Task: estimate the LAK result for CrRh3 (Pm-3m) (+1.2% axial strain in the [111] direction).
Answer: density of states within about 0.2 eV of the Fermi level 0.988 states/eV per atom, mean Fermi velocity 5.086 10⁵ m/s, spin polarisation near the Fermi level 23.58 % and largest spin moment on one atom 3.033 μB